Q: What does r2SCAN meta-GGA give for Al2Ga2CaBa (P-3m1)?
A: The real part of the relative permittivity at 633 nm is -1.5 and the optical dielectric constant (imaginary part, 633 nm) is 12.

Task: estimate the HSE06 hybrid DFT result for MnHgTlCl5 (C2/c).
Answer: calculated smallest direct band-gap energy E_g,dir 3.25 eV and calculated E_g^SOC 3.11 eV

Q: What does r2SCAN+rVV10 give for C14H14AgN5O3 (P2/c)?
A: The electric field gradient V_zz at Ag is -20.3 ×10²¹ V/m² and the asymmetry parameter η of the Ag EFG tensor is 0.49.

Task: estimate the r2SCAN+rVV10 result for C11H13CuN5O4 (P-1).
Answer: n-type DOS effective mass 15 m_0, conduction band effective density of states N_c at 300 K 1.4e+21 per cm³, ΔE to next CB (same spin) 1.82 eV, hole DOS mass m_dh 17 m_0, effective density of states in the valence band at 300 K 1.8e+21 per cm³ and energy separation to the next valence band of the same spin 0.03 eV

Task: estimate the r2SCAN meta-GGA result for Au5AgSi (P4/mmm).
Answer: V/N 17.6 Å³ per atom

Q: What does r2SCAN meta-GGA give for NbMoB3 (Cmcm)?
A: The V/N is 9.7 Å³ per atom.

Task: estimate the r2SCAN meta-GGA result for AlZnMg30O32 (P4/mmm).
Answer: ΔE_f -2.89 eV atom⁻¹

Q: What does r2SCAN meta-GGA give for PtRu6V5 (Immm)?
A: The density of electronic states at ε_F is 0.76 per eV per atom.

Q: What does r2SCAN meta-GGA give for IrAgCaF6 (P-31c)?
A: The avg. Bader vol. (Ag) is 20.3 Å^3, the avg. Bader vol. (Ca) is 12.3 Å^3, the avg. Bader vol. (Ir) is 14.6 Å^3 and the avg. Bader vol. (F) is 14.7 Å^3.

Q: What does r2SCAN meta-GGA give for the 121Sb Mössbauer spectrum of Ni2CuSb (Fm-3m)?
A: The Sb Mössbauer isomer shift with respect to InSb is 3.28 mm/s and the quadrupolar coupling constant at the Sb nucleus is 0.00 mm/s.

Q: What does r2SCAN meta-GGA give for Al2V2Ti (P4/mbm)?
A: The avg. Bader vol. (Ti) is 13.1 Å^3, the avg. Bader vol. (V) is 15.2 Å^3 and the avg. Bader vol. (Al) is 16.1 Å^3.

Q: What does r2SCAN meta-GGA give for Ca6ScS8 (Fm-3m)?
A: The electric field gradient V_zz at Ca is 0.60 ×10²¹ V/m², the asymmetry parameter η of the Ca EFG tensor is 0.89, the magnitude of C_Q(Ca) is 0.594 MHz, the Ca NQR frequency ν_NQR (highest line) is 0.116 MHz and the electric field gradient V_zz at Sc is 0.00 ×10²¹ V/m².